Computed values

PET-OMAD-S (machine-learned potential) gives the (001) facet of B1 hafnium monocarbide (d_slab = 9.2 Å) a surface energy of 1.93 J/m2. In the lab, HfC (phase not stated) shows a mean surface energy of 1.825 J/m² (1773 K, multiphase equilibrium).
DFT (PBEsol) predicts that the (010) facet of Mg₂Zn₂STe₃ [Cm] (d_slab = 10.6 Å) has a surface energy of 0.30 J/m2.
PET-OMat-S (machine-learned potential) predicts that the (100) facet of HfTiGeSi₃ [C2] (d_slab = 6.4 Å) has a surface energy of 1.55 J/m2.
DFT (PBE) predicts that the (001) facet of Ta₃Ge₂Si₄ [C222] (d_slab = 13.3 Å) has a surface energy of 2.34 J/m2.
PET-OMat-S (machine-learned potential) gives the (010) facet of InGaPAs [Cm] (d_slab = 10.3 Å) a surface energy of 0.54 J/m2.
MACE-MPA-0 (machine-learned potential) predicts that the (111) facet of α-aluminum (d_slab = 9.3 Å) has a surface energy of 0.78 J/m2. Measurements on Al (Fm-3m) find a mean surface energy of 1.08 J/m² (solid at melting point).
PET-MAD-S 1.6 (machine-learned potential) gives the (101̄0) facet of TaNb₂N₃ [R32] (d_slab = 4.4 Å) a surface energy of 3.30 J/m2.
MACE-MPA-0 (machine-learned potential) gives the (110) facet of FeCoNi₂ [Pmmm] (d_slab = 6.0 Å) a surface energy of 2.06 J/m2.